DFT results

InAlN2 in Pna21 was studied in r²SCAN+rVV10, where its V/N equals 13 Å³/atom.